monoclinic ZrSe3 (zirconium triselenide) (space group P2_1/m), nickel-on-selenium substitution (NiSe) (site 2 of 3), substituted fraction x = 1/24
functional: HSE
computed largest spacing between adjacent energy levels near the Fermi level: 0.837 eV
computed ε(lowest unoccupied) − ε(highest occupied): 0.837 eV
lab value: undoped ZrSe3 (ZrSe3 type, P21/m): optical gap 1.2 eV (optical absorption)

K3V5O14 (space group P31m)
functional: HSE
computed largest spacing between adjacent energy levels near the Fermi level: 3.529 eV
computed ε(lowest unoccupied) − ε(highest occupied): 3.529 eV

tetragonal zircon BiVO4 (space group I41/amd)
functional: r²SCAN
computed largest spacing between adjacent energy levels near the Fermi level: 2.866 eV
computed ε(lowest unoccupied) − ε(highest occupied): 2.866 eV

monoclinic O7Si2SrV (space group P2_1/m), indium-on-vanadium substitution (In_V), substituted fraction x = 1/4
functional: HSE
remark: doubtful
computed largest spacing between adjacent energy levels near the Fermi level: 1.125 eV